First-principles data

Crystal	Symmetry	Case	Functional	Tensile surface stress averaged over directions [N/m]
monoclinic C16H10N4O8Zn2 (10-1) surface	P21/c	outermost layer 2 O (out of H2O4), subsurface half a layer of C, H2O2 (out of H2O4) and CN	r2SCAN+rVV10	0.0